Calculated properties

| Crystal | Case | Theory | Remark | Result |
|---|---|---|---|---|
| W at the (10-12)[1-210] symmetric tilt grain boundary in hcp Ru | substituting for Ru, 5.84 solute atoms per nm² | LAK + Landauer transport | the same calculation in r2SCAN missed its lab check on pure metals' clean boundaries; may not be converged | excess specific resistance relative to the clean boundary 0.009 fΩ m²; resistance-area product 0.560 fΩ m²; average probability of electron reflection 49.4 %; area-normalized Landauer conductance 0.8833 ×10¹⁵ S/m² |
| Mg at the Σ3 (112) symmetric tilt boundary with a [11̄0] tilt axis in fcc copper | on Cu sites, solute coverage 3.19 atoms/nm² | PBEsol + Landauer transport | the same calculation in r2SCAN missed its lab check on pure metals' clean boundaries; may not be converged | excess specific resistance relative to the clean boundary 0.045 fΩ m²; resistance-area product 0.149 fΩ m²; average probability of electron reflection 14.4 %; area-normalized Landauer conductance 0.9659 ×10¹⁵ S/m² |
| interstitial C at the asymmetric 35.4° grain boundary (1 -4 1)/(-11 -4 5) (Σ27) in fcc Rh | site ranked 92 of 129 from the most stable by a learned potential, 1.09 solute atoms per nm² | LAK + Landauer transport | the same calculation in r2SCAN missed its lab check on pure metals' clean boundaries | excess specific resistance relative to the clean boundary 0.027 fΩ m²; resistance-area product 0.460 fΩ m²; average probability that an electron coming from the (1 4̄ 1) grain is reflected 52.5 %; average probability that an electron coming from the (1̄1 4̄ 5) grain is reflected 52.0 %; area-normalized Landauer conductance 1.136 ×10¹⁵ S/m² |
| Mo-site Ti in the (112)[11̄0] symmetric tilt GB of MoSi₂ (C11b) | solute coverage 4.89 atoms/nm² | r2SCAN + Landauer transport | this method missed its lab check on pure metals' clean boundaries; may not be converged; sensitive to the cell, as the crystal has few channels | excess specific resistance relative to the clean boundary 15.5 fΩ m²; resistance-area product 30.3 fΩ m²; average probability of electron reflection 79.8 %; area-normalized Landauer conductance 0.02632 ×10¹⁵ S/m² |
| carbon interstitial impurity at the Σ75 asymmetric boundary in bcc tungsten ((3 4̄ 0)/(2 1̄1 10), 52.2° misorientation) | site ranked 70 of 135 by stability with a machine-learned interatomic potential (1 = most stable), 0.66 solute atoms/nm² | r2SCAN + Landauer transport | this method missed its lab check on pure metals' clean boundaries | excess specific resistance relative to the clean boundary 0.070 fΩ m²; resistance-area product 1.70 fΩ m²; average probability that an electron coming from the (3 4̄ 0) grain is reflected 57.9 %; average probability that an electron coming from the (2 1̄1 10) grain is reflected 58.3 %; area-normalized Landauer conductance 0.3420 ×10¹⁵ S/m² |
| Cl substituting for Si at the Σ9 (221)[1-10] symmetric tilt grain boundary in fluorite CoSi2 | solute coverage 0.79 atoms/nm² | PBEsol + Landauer transport | the same calculation in r2SCAN missed its lab check on pure metals' clean boundaries; may not be converged | excess specific resistance relative to the clean boundary -0.030 fΩ m²; resistance-area product 1.86 fΩ m²; average probability of electron reflection 60.4 %; area-normalized Landauer conductance 0.3247 ×10¹⁵ S/m² |
| interstitial O solute at the asymmetric Σ75 CSL boundary (3 4̄ 0)/(2 1̄1 10) (misorientation angle 52.2°) in CsCl-structure NiAl | site ranked 3 of 141 by stability with a machine-learned interatomic potential (1 = most stable), 0.81 solute atoms/nm² | LAK + Landauer transport | the same calculation in r2SCAN missed its lab check on pure metals' clean boundaries; may depend on the cell's size; may not be converged | excess specific resistance relative to the clean boundary 0.098 fΩ m²; resistance-area product 0.876 fΩ m²; average probability that an electron coming from the (3 4̄ 0) grain is reflected 47.1 %; average probability that an electron coming from the (2 1̄1 10) grain is reflected 47.7 %; area-normalized Landauer conductance 0.5412 ×10¹⁵ S/m² |
| C at the Σ9 symmetric tilt GB in bcc Mo with boundary plane (114) and tilt axis [11̄0] | interstitially segregated, 4.75 solute atoms per square nanometre | PBEsol + Landauer transport | the same calculation in r2SCAN missed its lab check on pure metals' clean boundaries | excess specific resistance relative to the clean boundary 0.24 fΩ m²; resistance-area product 1.08 fΩ m²; average probability of electron reflection 57.8 %; area-normalized Landauer conductance 0.5346 ×10¹⁵ S/m² |
| titanium-containing Σ = 3 (111)[11̄0] symmetrical tilt (coherent twin) boundary in face-centred cubic Ir | on Ir sites, solute coverage 1.3 atoms/nm² | LAK + Landauer transport | the same calculation in r2SCAN missed its lab check on pure metals' clean boundaries; may not be converged | excess specific resistance relative to the clean boundary 0.0993 fΩ m²; resistance-area product 0.199 fΩ m²; average probability of electron reflection 27.0 %; area-normalized Landauer conductance 1.358 ×10¹⁵ S/m² |
| W substituting for Ru at the Σ3 (112)[11̄0] symmetric tilt grain boundary in CsCl-type RuAl | solute coverage 4.59 atoms/nm² | r2SCAN + Landauer transport | this method missed its lab check on pure metals' clean boundaries; the solute changed the boundary's structure; may not be converged | excess specific resistance relative to the clean boundary 0.814 fΩ m²; resistance-area product 1.47 fΩ m²; average probability of electron reflection 66.7 %; area-normalized Landauer conductance 0.4544 ×10¹⁵ S/m² |
| Mo substituting for Al at the (101)[010] symmetric tilt grain boundary in θ-CuAl2 | 4.34 solute atoms per nm² | PBEsol + Landauer transport | the same calculation in r2SCAN missed its lab check on pure metals' clean boundaries; a lower structure of the clean boundary exists; the solute changed the boundary's structure; may not be converged | excess specific resistance relative to the clean boundary 1.12 fΩ m²; resistance-area product 1.76 fΩ m²; average probability of electron reflection 64.1 %; area-normalized Landauer conductance 0.3639 ×10¹⁵ S/m² |